Relaxed structures from a DFT study of these cases:
- a regular C-C bond with added NH near the interface of SiO2 on the polar faces of 4H-SiC (model 4)
- a regular C-C bond near the interface of SiO2 on the polar faces of 4H-SiC (model 4)

They can include metastable forms and reference structures, such as a clean host or a free molecule. Learned potentials proposed many of the starting structures, and made any amorphous part.

A periodic cell (C92H9NO62Si118), relaxed in r2SCAN:
282
Lattice="11.0972 0 0 -0.4268 11.089 0 -0.2095 -0.4619 25.8273" pbc="T T T"
C 8.886 4.118 0.643
C 10.214 9.213 0.551
C 1.647 0.392 0.706
C 9.739 1.121 0.715
C 6.714 1.916 0.685
C 0.764 3.328 0.707
C 7.177 9.963 0.68
C 4.182 10.664 0.738
C 3.77 2.573 0.826
C 5.923 4.714 0.808
C 2.948 5.532 0.774
C -0.042 6.277 0.757
C 8.047 7.03 0.787
C 5.072 7.734 0.822
C 2.184 8.558 0.761
Si 6.317 0.15 1.253
Si 0.353 1.606 1.341
Si 8.453 2.37 1.296
Si 10.595 4.567 1.338
Si 1.681 6.786 1.301
Si 9.771 7.519 1.305
Si 0.806 9.745 1.307
Si 8.921 10.457 1.254
Si 3.35 0.84 1.372
Si 2.481 3.815 1.352
Si 7.629 5.302 1.369
Si 4.646 6.005 1.359
Si 6.772 8.237 1.378
Si 5.447 3.055 1.513
Si 3.843 8.969 1.51
C 6.352 0.127 3.193
C 0.366 1.597 3.231
C 8.473 2.348 3.209
C 10.605 4.556 3.233
C 1.665 6.789 3.216
C 9.767 7.523 3.214
C 0.798 9.724 3.211
C 8.914 10.46 3.179
C 3.357 0.845 3.262
C 5.479 3.059 3.347
C 2.493 3.812 3.252
C 7.627 5.293 3.26
C 4.658 6.016 3.261
C 6.778 8.256 3.262
C 3.812 8.985 3.344
Si 9.753 1.103 3.837
Si -0.051 6.29 3.844
Si 10.186 9.238 3.846
Si 7.205 9.985 3.844
Si 1.644 0.361 3.863
Si 6.782 1.832 3.882
Si 3.761 2.572 3.908
Si 0.785 3.324 3.866
Si 8.906 4.061 3.87
Si 5.928 4.797 3.908
Si 2.934 5.541 3.862
Si 8.064 7.024 3.869
Si 5.088 7.742 3.911
Si 2.078 8.497 3.879
Si 4.231 10.725 3.891
C 9.754 1.103 5.738
C 2.932 5.542 5.749
C -0.056 6.283 5.738
C 10.185 9.242 5.739
C 7.203 9.984 5.744
C 1.647 0.364 5.752
C 6.782 1.836 5.771
C 3.777 2.576 5.781
C 0.788 3.32 5.752
C 8.908 4.055 5.759
C 5.928 4.798 5.782
C 8.058 7.019 5.758
C 5.076 7.753 5.784
C 2.074 8.501 5.761
C 4.225 10.723 5.773
Si 8.057 0.609 6.401
Si 5.072 1.351 6.411
Si 2.067 2.094 6.393
Si 10.183 2.823 6.394
Si 7.207 3.562 6.407
Si 4.212 4.307 6.389
Si 1.221 5.046 6.373
Si 9.336 5.782 6.382
Si 6.35 6.523 6.406
Si 3.359 7.265 6.39
Si 0.365 8.008 6.382
Si 8.478 8.749 6.38
Si 5.502 9.487 6.402
Si 2.509 10.228 6.389
Si 10.608 10.966 6.38
C -0.059 -0.116 8.275
C 8.054 0.61 8.3
C 5.073 1.347 8.306
C 2.072 2.102 8.28
C 10.184 2.821 8.3
C 7.208 3.563 8.305
C 4.216 4.302 8.269
C 1.222 5.045 8.26
C 9.33 5.78 8.275
C 6.338 6.522 8.29
C 3.358 7.263 8.277
C 0.364 8.009 8.277
C 8.474 8.748 8.276
C 5.499 9.487 8.303
C 2.51 10.229 8.281
Si 1.654 0.38 8.893
Si 9.754 1.096 8.938
Si 6.779 1.842 8.94
Si 3.786 2.582 8.899
Si 0.793 3.333 8.918
Si 8.916 4.06 8.933
Si 5.916 4.792 8.91
Si 2.933 5.527 8.882
Si -0.057 6.271 8.885
Si 8.043 7.016 8.891
Si 5.061 7.761 8.917
Si 2.081 8.499 8.893
Si 10.18 9.252 8.894
Si 7.208 9.979 8.934
Si 4.214 10.71 8.937
C 2.936 5.512 10.75
C 1.659 0.393 10.764
C 9.746 1.092 10.845
C 6.779 1.843 10.838
C 3.79 2.577 10.772
C 0.791 3.341 10.816
C 8.92 4.064 10.839
C 5.909 4.786 10.793
C -0.053 6.27 10.758
C 8.036 7.014 10.76
C 5.056 7.763 10.812
C 2.079 8.495 10.771
C 10.184 9.257 10.773
C 7.208 9.981 10.838
C 4.211 10.705 10.845
Si 9.76 7.513 11.33
Si 3.363 0.88 11.433
Si 0.365 1.608 11.418
Si 5.471 3.06 11.447
Si 2.522 3.787 11.425
Si 7.61 5.288 11.416
Si 4.623 6.026 11.396
Si 1.665 6.748 11.356
Si 6.775 8.252 11.43
Si 0.809 9.756 11.362
Si 6.352 0.121 11.48
Si 8.483 2.345 11.492
Si 10.625 4.584 11.495
Si 3.759 8.973 11.478
Si 8.913 10.446 11.515
C 9.753 7.511 13.148
C 1.698 6.695 13.198
C 0.847 9.801 13.204
C 3.396 1.018 13.349
C 0.345 1.612 13.275
C 2.629 3.666 13.332
C 7.572 5.278 13.301
C 4.602 6.028 13.267
C 6.78 8.245 13.322
C 6.35 0.122 13.384
C 8.466 2.358 13.416
C 5.323 3.012 13.36
C 10.648 4.611 13.496
C 3.737 8.969 13.452
C 8.918 10.413 13.542
C 3.762 2.544 13.84
Si 8.102 7.017 13.823
Si 1.656 0.421 13.881
Si 5.819 4.775 13.89
Si 2.933 5.462 13.882
Si 0.002 6.477 13.938
Si 5.091 7.706 13.928
Si 1.902 8.425 13.933
Si 10.35 9.105 13.944
Si 9.774 1.104 14.009
Si 6.734 1.866 14.011
Si 0.848 3.287 13.981
Si 8.867 4.114 14.024
Si 4.191 10.742 13.96
Si 7.138 9.938 14.065
C 0.381 8.012 15.157
N 3.67 2.497 15.272
O 8.429 6.983 15.438
O 1.452 0.437 15.524
O 5.643 4.902 15.527
O 2.817 5.461 15.519
O 5.367 7.508 15.546
O 10.022 1.184 15.646
O 6.919 1.935 15.646
O 0.767 3.044 15.622
O 4.239 10.658 15.611
H 4.037 1.64 15.664
H 4.136 3.277 15.711
O 8.601 4.351 15.65
O 6.76 9.868 15.697
Si 0.435 1.543 16.181
H 0.381 8.07 16.238
Si 8.452 5.747 16.493
Si 5.604 6.215 16.51
Si 5.443 10.211 16.617
Si 2.889 5.521 17.13
Si 6.723 1.859 17.246
O 7.037 6.021 17.298
O 9.775 5.748 17.408
O 1.435 6.122 17.54
O 4.302 6.287 17.48
O 6.214 0.373 17.571
O 5.537 2.893 17.612
O 0.551 1.464 17.77
O 4.863 9.192 17.759
O 3.196 4.138 17.921
O 8.019 2.017 18.218
Si -0.034 6.22 18.242
O -0.368 7.774 18.583
Si 4.464 3.456 18.681
Si 0.232 0.885 19.236
O 10.486 10.393 19.153
Si 4.576 9.622 19.312
O 3.932 -0.259 19.456
O 3.749 2.293 19.494
O 0.044 5.247 19.555
Si -0.025 8.963 19.625
O 5.378 4.34 19.706
O 10.115 1.791 19.83
Si 8.495 1.975 19.785
O 1.579 9.016 19.753
O 5.96 9.996 19.999
O 1.585 0.945 20.127
Si 3.203 0.973 20.196
O 2.25 6.476 20.229
O 4.024 8.371 20.189
O 7.911 3.384 20.384
Si 2.523 8.029 20.622
O 7.948 0.765 20.731
Si 1.086 5.46 20.758
Si 6.435 3.894 20.868
O 8.256 9.278 20.936
O 10.581 8.497 21.099
Si 7.064 10.346 21.083
O 1.817 4.161 21.4
O 5.801 2.596 21.588
O 8.577 6.752 21.726
O 3.646 1.078 21.763
Si 9.155 8.263 21.801
O 6.546 5.137 21.892
O 0.397 6.181 22.035
O 2.143 8.219 22.202
Si 4.572 2.16 22.521
O 6.55 10.074 22.6
Si 7.496 6.109 22.756
Si 2.448 4.377 22.899
O 3.788 3.511 22.954
Si 1.392 7.03 23.03
O 2.619 5.958 23.298
O 6.64 7.38 23.379
O 9.184 8.567 23.407
Si 6.249 8.948 23.733
O 5.207 1.54 23.886
O 8.249 5.179 23.894
O 4.641 9.031 23.947
O 7.655 2.553 24.044
O 2.972 -0.345 24.139
O 1.006 1.438 24.105
O 10.123 3.249 24.09
O 1.47 3.936 24.082
O -0.021 10.066 24.072
O 0.332 7.473 24.173
Si 10.375 8.685 24.514
Si 8.657 3.731 24.578
Si 1.476 0.007 24.678
Si 0.477 2.849 24.689
Si 6.274 2.277 24.859
Si 3.469 9.626 24.873
O 7.041 9.471 25.051
O 5.744 3.837 25.216
O 2.456 8.328 25.198
H 9.536 0.67 25.442
H 2.776 5.08 25.511
H -0.255 5.798 25.489
H 7.799 6.569 25.523
H 3.626 2.123 25.559
H 4.804 7.278 25.556

A periodic cell (C92H9NO62Si118), relaxed in r2SCAN:
282
Lattice="11.0972 0 0 -0.4268 11.089 0 -0.2095 -0.4619 25.8273" pbc="T T T"
C 8.883 4.123 0.643
C 10.212 9.213 0.553
C 1.642 0.394 0.708
C 9.734 1.124 0.717
C 6.71 1.919 0.686
C 0.759 3.331 0.71
C 7.175 9.958 0.69
C 4.179 10.67 0.74
C 3.765 2.579 0.825
C 5.919 4.718 0.805
C 2.941 5.539 0.777
C -0.048 6.281 0.762
C 8.041 7.035 0.788
C 5.068 7.74 0.828
C 2.18 8.565 0.765
Si 6.314 0.153 1.254
Si 0.347 1.61 1.343
Si 8.447 2.375 1.298
Si 10.59 4.571 1.341
Si 1.675 6.793 1.304
Si 9.764 7.522 1.31
Si 0.801 9.75 1.31
Si 8.917 10.46 1.257
Si 3.345 0.846 1.373
Si 2.475 3.821 1.354
Si 7.624 5.307 1.37
Si 4.64 6.01 1.361
Si 6.767 8.239 1.391
Si 5.441 3.06 1.513
Si 3.838 8.976 1.515
C 6.344 0.136 3.195
C 0.356 1.606 3.233
C 8.464 2.357 3.212
C 10.595 4.565 3.235
C 1.655 6.799 3.219
C 9.756 7.532 3.217
C 0.788 9.733 3.214
C 8.906 10.469 3.182
C 3.348 0.855 3.264
C 5.47 3.068 3.347
C 2.483 3.821 3.254
C 7.617 5.302 3.261
C 4.649 6.025 3.264
C 6.769 8.263 3.272
C 3.803 8.995 3.348
Si 9.742 1.112 3.841
Si -0.061 6.3 3.846
Si 10.177 9.247 3.849
Si 7.196 9.995 3.849
Si 1.635 0.371 3.865
Si 6.773 1.842 3.886
Si 3.752 2.582 3.91
Si 0.775 3.333 3.867
Si 8.895 4.07 3.873
Si 5.918 4.807 3.911
Si 2.924 5.551 3.863
Si 8.054 7.032 3.875
Si 5.078 7.751 3.916
Si 2.068 8.508 3.882
Si 4.223 10.737 3.895
C 9.739 1.115 5.742
C 2.917 5.557 5.749
C -0.071 6.297 5.74
C 10.172 9.255 5.742
C 1.635 0.377 5.754
C 6.769 1.851 5.777
C 3.764 2.591 5.784
C 0.772 3.333 5.752
C 8.891 4.068 5.762
C 5.914 4.812 5.785
C 8.044 7.032 5.764
C 5.064 7.769 5.788
C 2.06 8.517 5.763
C 7.191 9.999 5.75
C 4.214 10.74 5.777
Si 11.022 -0.109 6.382
Si 8.042 0.625 6.41
Si 5.06 1.368 6.418
Si 2.052 2.108 6.392
Si 10.166 2.836 6.394
Si 7.191 3.577 6.415
Si 4.196 4.323 6.39
Si 1.206 5.061 6.371
Si 9.321 5.795 6.387
Si 6.335 6.537 6.411
Si 3.345 7.282 6.39
Si 0.352 8.022 6.385
Si 8.466 8.763 6.385
Si 5.489 9.504 6.407
Si 2.499 10.244 6.393
C 11.023 -0.101 8.277
C 8.034 0.631 8.315
C 5.057 1.372 8.317
C 2.05 2.122 8.277
C 10.159 2.836 8.296
C 7.185 3.583 8.318
C 4.194 4.325 8.268
C 1.201 5.064 8.255
C 9.31 5.794 8.28
C 6.317 6.542 8.296
C 3.342 7.288 8.275
C 0.35 8.026 8.28
C 8.459 8.764 8.28
C 5.486 9.511 8.306
C 2.501 10.252 8.285
Si 1.641 0.399 8.893
Si 9.739 1.112 8.942
Si 3.761 2.607 8.898
Si 0.763 3.352 8.905
Si 8.894 4.074 8.941
Si 5.889 4.814 8.919
Si 2.912 5.555 8.874
Si -0.076 6.288 8.886
Si 8.024 7.031 8.895
Si 5.042 7.789 8.919
Si 2.067 8.524 8.896
Si 10.166 9.267 8.896
Si 7.194 9.996 8.942
Si 4.205 10.736 8.949
Si 6.758 1.866 8.967
C 2.905 5.553 10.736
C 1.65 0.413 10.761
C 9.736 1.105 10.849
C 3.749 2.614 10.765
C 0.747 3.364 10.795
C 5.869 4.813 10.804
C -0.077 6.29 10.759
C 8.014 7.025 10.763
C 5.033 7.804 10.81
C 2.067 8.529 10.774
C 10.173 9.27 10.775
C 7.199 9.997 10.844
C 6.756 1.874 10.889
C 8.891 4.076 10.852
C 4.21 10.743 10.862
Si 9.737 7.529 11.333
Si 3.353 0.914 11.439
Si 0.36 1.626 11.409
Si 2.463 3.834 11.383
Si 7.575 5.298 11.42
Si 4.587 6.076 11.394
Si 1.637 6.787 11.35
Si 6.756 8.266 11.431
Si 0.794 9.781 11.367
Si 6.359 0.139 11.514
Si 8.48 2.351 11.518
Si 5.415 3.093 11.471
Si 10.589 4.606 11.498
Si 3.742 9.023 11.494
Si 8.906 10.456 11.517
C 1.655 6.753 13.19
C 9.721 7.52 13.151
C 0.829 9.83 13.213
C 3.393 1.087 13.349
C 0.394 1.624 13.265
C 2.49 3.754 13.266
C 7.51 5.261 13.301
C 4.531 6.154 13.257
C 6.763 8.227 13.321
C 6.414 0.089 13.411
C 8.584 2.326 13.435
C 5.002 3.218 13.358
C 10.588 4.639 13.518
C 3.716 9.071 13.472
C 8.932 10.408 13.549
C 3.58 2.705 13.732
Si 2.878 5.524 13.85
Si 8.074 6.999 13.819
Si 1.7 0.44 13.875
Si 5.716 4.892 13.882
Si -0.027 6.504 13.944
Si 5.04 7.792 13.934
Si 1.886 8.469 13.942
Si 10.338 9.112 13.944
Si 4.648 -0.243 14.018
Si 9.878 1.08 14.004
Si 0.791 3.329 13.962
Si 8.814 4.112 14.049
Si 7.164 9.88 14.076
Si 7.1 1.614 14.251
N 5.884 2.734 14.402
H 3.555 2.714 14.827
C 0.364 8.032 15.166
H 5.552 2.942 15.336
O 8.414 6.969 15.431
O 1.603 0.498 15.533
O 5.563 5.039 15.518
O 2.781 5.451 15.481
O 10.163 1.142 15.632
O 0.878 3.053 15.608
O 5.281 7.61 15.563
O 8.528 4.347 15.676
O 6.801 9.776 15.706
O 4.325 10.71 15.666
O 7.514 1.498 15.829
Si 0.538 1.555 16.19
H 0.347 8.089 16.248
Si 8.399 5.755 16.511
Si 5.54 6.318 16.525
Si 5.499 10.131 16.646
Si 2.912 5.428 17.087
Si 6.973 1.64 17.333
O 6.983 6.093 17.299
O 5.76 2.729 17.434
O 9.726 5.737 17.434
O 4.226 6.328 17.486
O 1.426 5.899 17.562
O 6.342 0.214 17.684
O 3.418 4.009 17.714
O 0.585 1.495 17.784
O 4.913 9.098 17.781
Si -0.038 6.15 18.241
O 8.166 1.89 18.382
Si 4.674 3.325 18.5
O -0.27 7.735 18.535
O -0.515 10.367 19.128
Si 0.328 0.859 19.244
Si 4.641 9.544 19.333
O 3.996 -0.344 19.449
O 3.934 2.199 19.354
O 5.59 4.21 19.531
O -0.003 5.232 19.598
Si 0.041 8.92 19.595
O 1.639 8.982 19.758
Si 8.631 1.916 19.937
O 10.247 1.724 19.959
O 6.004 9.956 20.045
O 1.71 0.938 20.072
Si 3.324 0.944 20.131
O 2.239 6.438 20.239
O 4.075 8.3 20.219
O 8.056 3.347 20.484
Si 2.561 7.984 20.634
Si 6.537 3.86 20.818
Si 1.065 5.439 20.779
O 8.027 0.725 20.86
O 8.298 9.244 20.943
O -0.484 8.439 21.053
Si 7.109 10.302 21.128
O 1.801 4.134 21.407
O 5.862 2.599 21.56
O 3.73 1.088 21.703
O 8.599 6.719 21.713
O 6.559 5.139 21.807
Si 9.199 8.219 21.788
O 0.399 6.158 22.068
O 2.165 8.187 22.21
Si 4.628 2.17 22.485
O 6.582 10.033 22.633
Si 7.493 6.087 22.722
O 3.832 3.519 22.898
Si 2.471 4.351 22.89
Si 1.409 7.006 23.047
O 2.633 5.93 23.304
O 6.633 7.348 23.359
O 9.222 8.524 23.394
Si 6.25 8.908 23.747
O 5.229 1.55 23.864
O 8.222 5.161 23.875
O 4.643 9.023 23.956
O 2.974 -0.335 24.14
O 0.959 1.415 24.107
O 7.673 2.539 24.055
O 10.14 3.291 24.089
O 1.531 3.88 24.091
O -0.002 10.038 24.069
O 0.357 7.452 24.196
Si 10.391 8.662 24.518
Si 8.661 3.734 24.577
Si 1.471 -0.001 24.678
Si 0.48 2.844 24.691
Si 6.282 2.279 24.859
Si 3.47 9.631 24.875
O 7.05 9.413 25.066
O 5.745 3.838 25.213
O 2.457 8.335 25.203
H 9.53 0.674 25.444
H 2.768 5.086 25.514
H -0.263 5.801 25.495
H 7.787 6.577 25.525
H 3.621 2.129 25.558
H 4.802 7.285 25.563

A periodic cell (C92H9NO62Si118), relaxed in r2SCAN:
282
Lattice="11.0972 0 0 -0.4268 11.089 0 -0.2095 -0.4619 25.8273" pbc="T T T"
C 8.888 4.122 0.643
C 10.215 9.217 0.551
C 1.649 0.395 0.706
C 9.741 1.125 0.715
C 6.716 1.92 0.684
C 0.766 3.332 0.706
C 7.179 9.966 0.684
C 4.184 10.668 0.737
C 3.772 2.577 0.825
C 5.924 4.718 0.807
C 2.95 5.536 0.774
C -0.041 6.281 0.757
C 8.048 7.034 0.787
C 5.074 7.739 0.822
C 2.185 8.562 0.76
Si 6.318 0.154 1.253
Si 0.354 1.61 1.34
Si 8.454 2.374 1.295
Si 10.597 4.571 1.338
Si 1.683 6.79 1.3
Si 9.772 7.523 1.305
Si 0.807 9.749 1.306
Si 8.923 10.461 1.256
Si 3.352 0.844 1.371
Si 2.482 3.819 1.351
Si 7.631 5.307 1.369
Si 4.648 6.009 1.359
Si 6.773 8.241 1.381
Si 5.448 3.059 1.512
Si 3.845 8.973 1.51
C 6.353 0.132 3.193
C 0.367 1.602 3.23
C 8.474 2.353 3.209
C 10.606 4.561 3.232
C 1.665 6.793 3.215
C 9.768 7.528 3.214
C 0.799 9.729 3.211
C 8.916 10.465 3.18
C 3.358 0.85 3.261
C 5.48 3.063 3.346
C 2.494 3.816 3.251
C 7.628 5.298 3.259
C 4.659 6.021 3.261
C 6.779 8.26 3.264
C 3.813 8.989 3.344
Si 9.754 1.108 3.837
Si -0.05 6.295 3.844
Si 10.187 9.242 3.846
Si 7.206 9.99 3.844
Si 1.645 0.366 3.862
Si 6.783 1.837 3.882
Si 3.762 2.577 3.906
Si 0.786 3.328 3.865
Si 8.907 4.065 3.87
Si 5.928 4.802 3.907
Si 2.935 5.546 3.861
Si 8.065 7.028 3.87
Si 5.088 7.746 3.911
Si 2.079 8.502 3.879
Si 4.232 10.73 3.891
C 9.754 1.108 5.738
C 2.932 5.547 5.748
C -0.056 6.288 5.738
C 10.185 9.247 5.739
C 7.203 9.989 5.744
C 1.648 0.369 5.751
C 6.782 1.841 5.771
C 3.777 2.582 5.78
C 0.788 3.325 5.751
C 8.908 4.06 5.758
C 5.928 4.803 5.781
C 8.058 7.024 5.758
C 5.077 7.758 5.783
C 2.074 8.506 5.761
C 4.225 10.728 5.772
Si 8.057 0.614 6.4
Si 5.072 1.356 6.41
Si 2.068 2.099 6.392
Si 10.184 2.828 6.393
Si 7.208 3.567 6.406
Si 4.212 4.312 6.388
Si 1.222 5.051 6.372
Si 9.336 5.788 6.382
Si 6.351 6.528 6.405
Si 3.36 7.27 6.389
Si 0.365 8.013 6.381
Si 8.479 8.755 6.38
Si 5.502 9.492 6.402
Si 2.51 10.233 6.388
Si 10.608 10.971 6.379
C -0.06 -0.111 8.273
C 8.054 0.616 8.3
C 5.073 1.353 8.305
C 2.072 2.108 8.278
C 10.184 2.827 8.299
C 7.208 3.568 8.304
C 4.216 4.308 8.268
C 1.222 5.051 8.259
C 9.329 5.786 8.275
C 6.338 6.528 8.289
C 3.358 7.269 8.277
C 0.363 8.014 8.276
C 8.473 8.755 8.277
C 5.499 9.493 8.303
C 2.51 10.235 8.28
Si 1.654 0.386 8.89
Si 9.753 1.102 8.936
Si 6.779 1.847 8.94
Si 3.785 2.588 8.897
Si 0.793 3.34 8.916
Si 8.917 4.065 8.932
Si 5.917 4.798 8.908
Si 2.933 5.532 8.882
Si -0.057 6.276 8.884
Si 8.043 7.022 8.891
Si 5.061 7.767 8.917
Si 2.08 8.505 8.891
Si 10.179 9.258 8.893
Si 7.206 9.986 8.937
Si 4.215 10.716 8.937
C 2.936 5.518 10.749
C 1.658 0.398 10.76
C 9.745 1.099 10.844
C 6.778 1.849 10.838
C 3.789 2.583 10.769
C 0.791 3.347 10.814
C 8.92 4.071 10.837
C 5.91 4.793 10.79
C -0.053 6.276 10.758
C 8.036 7.022 10.761
C 5.056 7.77 10.81
C 2.078 8.501 10.768
C 10.183 9.263 10.773
C 7.205 9.989 10.842
C 4.211 10.71 10.844
Si 9.76 7.52 11.33
Si 3.363 0.884 11.428
Si 0.363 1.614 11.412
Si 5.47 3.067 11.438
Si 2.522 3.792 11.428
Si 7.611 5.296 11.414
Si 4.623 6.034 11.393
Si 1.665 6.755 11.355
Si 6.773 8.261 11.433
Si 0.808 9.762 11.359
Si 6.348 0.128 11.49
Si 8.481 2.352 11.491
Si 10.625 4.59 11.493
Si 3.758 8.98 11.476
Si 8.911 10.453 11.516
C 9.754 7.518 13.148
C 1.698 6.703 13.197
C 0.847 9.81 13.203
C 3.401 1.023 13.34
C 0.345 1.62 13.271
C 5.326 3.022 13.348
C 2.631 3.675 13.336
C 7.573 5.285 13.298
C 4.603 6.038 13.265
C 6.78 8.254 13.326
C 6.344 0.13 13.398
C 8.463 2.366 13.412
C 3.736 8.975 13.44
C 10.649 4.616 13.5
C 8.918 10.421 13.545
C 3.822 2.538 13.831
Si 8.102 7.026 13.823
Si 1.661 0.429 13.864
Si 5.821 4.789 13.885
Si 2.934 5.469 13.877
Si 0.004 6.486 13.938
Si 5.087 7.717 13.928
Si 1.906 8.433 13.928
Si 10.35 9.113 13.944
Si 9.771 1.115 13.999
Si 6.731 1.87 14.03
Si 0.856 3.295 13.965
Si 8.866 4.119 14.024
Si 4.183 10.748 13.984
Si 7.136 9.948 14.077
N 3.966 2.415 15.25
C 0.385 8.022 15.156
O 8.432 6.992 15.437
O 1.487 0.472 15.518
O 5.655 4.914 15.523
O 2.821 5.462 15.514
O 5.364 7.515 15.547
O 10.03 1.207 15.637
O 0.848 3.032 15.615
O 4.214 10.555 15.616
O 6.983 1.948 15.653
H 3.135 2.084 15.719
H 4.297 3.26 15.69
O 8.612 4.363 15.65
O 6.77 9.88 15.71
Si 0.434 1.547 16.177
H 0.388 8.079 16.238
Si 8.458 5.757 16.493
Si 5.611 6.224 16.51
Si 5.433 10.198 16.621
Si 2.899 5.519 17.124
Si 6.728 1.856 17.241
O 7.043 6.032 17.298
O 9.783 5.759 17.408
O 1.446 6.114 17.543
O 4.309 6.284 17.482
O 6.162 0.39 17.551
O 5.601 2.942 17.634
O 0.556 1.468 17.763
O 4.9 9.178 17.787
O 3.215 4.119 17.887
O 8.03 1.961 18.221
Si -0.025 6.228 18.242
O -0.35 7.784 18.579
Si 4.487 3.465 18.675
Si 0.24 0.895 19.236
O 10.498 10.402 19.155
Si 4.587 9.629 19.325
O 3.925 -0.267 19.45
O 3.775 2.284 19.466
O 0.051 5.258 19.558
Si -0.014 8.97 19.627
O 5.358 4.36 19.727
O 10.126 1.805 19.827
Si 8.502 1.971 19.785
O 1.588 9.021 19.765
O 5.954 10.047 20.021
O 1.596 0.964 20.117
Si 3.215 0.978 20.184
O 2.259 6.484 20.234
O 4.038 8.382 20.212
O 7.905 3.387 20.357
Si 2.535 8.037 20.633
O 7.982 0.774 20.762
Si 1.093 5.47 20.76
Si 6.437 3.9 20.863
O 8.246 9.271 20.934
O 10.581 8.504 21.096
Si 7.074 10.359 21.099
O 1.823 4.167 21.398
O 5.813 2.596 21.585
O 8.585 6.752 21.727
O 3.655 1.088 21.752
Si 9.155 8.265 21.799
O 6.558 5.135 21.895
O 0.402 6.187 22.037
O 2.147 8.224 22.212
Si 4.58 2.165 22.516
O 6.563 10.082 22.615
Si 7.503 6.111 22.757
O 3.798 3.518 22.946
Si 2.455 4.38 22.897
Si 1.396 7.033 23.036
O 2.622 5.96 23.302
O 6.644 7.382 23.378
O 9.187 8.572 23.405
Si 6.255 8.949 23.738
O 5.211 1.545 23.882
O 8.255 5.185 23.898
O 4.646 9.035 23.948
O 7.658 2.558 24.044
O 2.975 -0.341 24.138
O 1.004 1.438 24.104
O 10.127 3.256 24.089
O 1.479 3.933 24.079
O -0.016 10.066 24.071
O 0.332 7.473 24.177
Si 10.376 8.688 24.514
Si 8.661 3.735 24.579
Si 1.478 0.009 24.677
Si 0.48 2.851 24.688
Si 6.277 2.281 24.858
Si 3.472 9.629 24.872
O 7.047 9.466 25.057
O 5.745 3.841 25.215
O 2.457 8.332 25.197
H 9.537 0.673 25.442
H 2.777 5.084 25.511
H -0.255 5.802 25.49
H 7.799 6.574 25.524
H 3.628 2.127 25.558
H 4.807 7.282 25.557
